Calculated properties

We ran r2SCAN on orthorhombic MnTiO₃ (Pnma) (remark: not the ground state) and found that its highest spin moment of any atom is 4.504 Bohr magnetons. Measurements on MnTiO3 (trigonal, R-3) find an ordered moment of 4.55 μB (for Mn, 4.2 K).

When the (100) surface of RbGdTe4 (P4/nbm) (10.1 Å film) is calculated with HSEsol, the highest spin moment of any atom is 7.105 Bohr magnetons.

We ran optB88-vdW on tetragonal Li₂VGeO₅ (P4/nmm) and found that its highest spin moment of any atom is 0.963 Bohr magnetons.

When the (10-10) surface of Cs2SrMnBr6 (P-3m1) (6.7 Å film) is calculated with HSE06, the highest spin moment of any atom is 4.673 Bohr magnetons.